delafossite silver indium oxide in R$\bar{3}$m, No. 166 (under 20 GPa) was studied in GGA-PBEsol, where its change in volume equals -12.13 %.